hybrid DFT (HSE06) predicts that the boron–magnesium complex (B(C)–Mg(Si)) in 4H-SiC (P63mc) (4H polytype, charge -2, spin 1/2, on the quasi-cubic site of C and the quasi-cubic site of Si, about C3v symmetry, nucleus: C with 4 Si at 1.89 to 1.91 Å, 5.23 Å from the atom with the most spin) has an isotropic ¹³C hyperfine coupling a of 7.71 MHz, an axial ¹³C hyperfine coupling b (A∥ = a + 2b) of 0.16 MHz, a net spin on the atom (in its Voronoi cell) of 0.002 electrons and a net s spin on the atom (in its PAW sphere) of 0.001 electrons.
DD-PBE0 on HSE06 geometries predicts that a substitutional vanadium impurity in diamond (C) (charge -1, spin 1, about Td symmetry, nucleus: C with 3 C at 1.49 Å and 1 V at 1.82 Å, 1.82 Å from the atom with the most spin, mean of 4 alike) has an isotropic ¹³C hyperfine coupling a of -13.2 MHz, an axial ¹³C hyperfine coupling b (A∥ = a + 2b) of 0.60 MHz and a net spin on the atom (in its Voronoi cell) of 0.014 electrons.